Calculated properties

Task: estimate the HSE06+D3 result for NbVO4 [I41md].
Answer: total magnetic moment per atom 0.33 Bohr magnetons per atom

Task: estimate the r2SCAN meta-GGA result for Cr2SeS2 [No. 15].
Answer: V/N 18.2 Å³/atom

Task: estimate the DFT-LDA result for In(OH)3 [R3c] (compare: structure).
Answer: LDA equilibrium volume 8.61 Å³/atom and E_form calculated within the LDA -1.470 eV per atom
Experiment gives In(OH)3 (cubic, Im-3) a formation enthalpy of -916 kJ/mol.

Q: What does r2SCAN meta-GGA give for NbVNi2Sn2 [P63/mmc]?
A: The K0 is 156 GPa.

Task: estimate the r2SCAN meta-GGA result for MnCoIr2Si2 [P21/m].
Answer: density ρ 11.37 g/cm3, cohesive energy Ec 5.82 eV per atom and electronic density of states at the Fermi level N(EF) 0.339 per eV per atom

Task: estimate the r2SCAN meta-GGA result for Zr3Os [I222].
Answer: shear modulus 17 GPa and E-modulus 49 GPa

Task: estimate the DFT (PBE) result for Hf2TbB6 [No. 191].
Answer: shear modulus 209.1 GPa and E-modulus 476 GPa

Task: estimate the r2SCAN meta-GGA result for Mo2SrBaO6 [No. 123] (spin polarization neglected).
Answer: density ρ 6.63 g/cm3, cohesive energy Ec 5.83 eV per atom and electronic density of states at the Fermi level N(EF) 0.372 per eV per atom

Q: What does r2SCAN meta-GGA give for ZnSrSb2 [No. 139]?
A: The density ρ is 5.88 g/cm3, the signed distance to the hull of all other phases (positive above) is 5 meV per atom, the cohesive energy Ec is 2.77 eV per atom and the electronic density of states at the Fermi level N(EF) is 0.13 per eV per atom.

Task: estimate the r²SCAN+U result for alpha-manganese tetrafluoride.
Answer: V/N 12.1 Å³/atom

Q: What does r²SCAN+rVV10 give for Au2O4C [No. 2]?
A: The total magnetic moment per atom is 0.00 Bohr magnetons per atom.

Task: estimate the r2SCAN meta-GGA result for TaSr2TlO6 [No. 87].
Answer: density ρ 7.79 g/cm3, signed distance to the hull of all other phases (positive above) 20 meV per atom and cohesive energy Ec 5.72 eV per atom

Q: What does r2SCAN meta-GGA give for TlNi2Y [No. 51]?
A: The density ρ is 9.51 g/cm3, the signed distance to the hull of all other phases (positive above) is 9 meV per atom, the cohesive energy Ec is 4.21 eV per atom and the electronic density of states at the Fermi level N(EF) is 0.70 per eV per atom.

Q: What does r2SCAN meta-GGA give for Au2YGe2 [No. 139]?
A: The total magnetic moment per atom is 0.00 Bohr magnetons per atom.

Task: estimate the r2SCAN meta-GGA result for Cu2SrLi2N2 [No. 141].
Answer: total magnetic moment per atom 0.00 Bohr magnetons per atom

Task: estimate the r2SCAN meta-GGA result for VMnBO4 [No. 62].
Answer: computed electronic band gap 0.74 eV